Calculated properties

| Compound | Space group | System | Theory | Result |
|---|---|---|---|---|
| C7H8N4S | P21 | - | DFT (LDA) | hole mass (harmonic mean over directions) 3.814 m_e |
| triclinic C28F14S2 | P-1 | - | PBEsol+D3(BJ) | theoretical band gap 1.64 eV |
| PdRuF6 | P312 | - | DFT-PBEsol | formation energy -1.46 eV/atom |
| trigonal AlFeTa3V7 | P3m1 | lattice parameters set to Ta3Mn7FeAl values | AM05 | theoretical band gap 0.00 eV |